SiH(NMe2)3 adsorbed on bare AlN(10-10), undissociated, 1.08 molecules/nm²
functional: ωB97M-V//r²SCAN+rVV10
remark: not checked against measurements; at best metastable, as a reacted form is lower in r2SCAN+rVV10
ΔE_ads (negative means binding): -2.78 eV

CH2CHOH* on Pt(111)
functional: r²SCAN+rVV10//rev-vdW-DF2
remark: the same calculation in rev-vdW-DF2 missed its lab check
binding energy to the surface (negative if bound): -1.80 eV
formation energy relative to CH4(g), H2O(g) and H2(g): 1.47 eV

trimethyl(pyrrolidino)silane adsorbed on hydroxylated α-Al2O3(0001), with 15.3 bridging OH per nm², coverage 0.73 per nm², intact
functional: HSE06-D3//r²SCAN+rVV10
remark: not checked against measurements
ΔE_ads (negative means binding): -0.99 eV

CH3NCH2 adsorbed on Si/Ti-terminated C54-TiSi2(131) (axes a < b < c)
functional: RPBE//rev-vdW-DF2
remark: the same calculation in rev-vdW-DF2 missed its lab check
binding energy to the surface (negative if bound): -1.25 eV
formation energy relative to CH4(g), NH3(g) and H2(g): 2.07 eV

atomic N adsorbed on bare NiSi(010), in the setting Pnma, whose b is the shortest axis, surface coverage 0.89 /nm²
functional: vdW-DF2
remark: not checked against measurements; the thin slab distorts; the surface is metastable, as it has a lower form
ΔE_ads (negative means binding): -5.80 eV
binding energy relative to ½ N2 (negative = more stable than ½ N2): -0.68 eV

HfCp(NMe2)3 adsorbed on fluorinated monoclinic HfO2(-111), with 18.3 F per nm², undissociated, 0.76 molecules/nm²
functional: HSE06-D3//r²SCAN+rVV10
remark: not checked against measurements; the surface is metastable, as it has a lower form; a bond of the surface opens
ΔE_ads (negative means binding): -2.06 eV

H2O2 adsorbed on amorphous SiO2 with 4.1 OH per nm², coverage 0.69 per nm², intact
functional: rev-vdW-DF2//r²SCAN+rVV10
remark: the same calculation in r2SCAN+rVV10 missed its lab check; one small patch, and a learned potential made the glass; the surface is metastable, as it has a lower form
ΔE_ads (negative means binding): -0.75 eV

NO* on Ru(0001)
functional: rev-vdW-DF2
remark: this method missed its lab check
binding energy to the surface (negative if bound): -2.86 eV
formation energy relative to NH3(g), H2O(g) and H2(g): 1.35 eV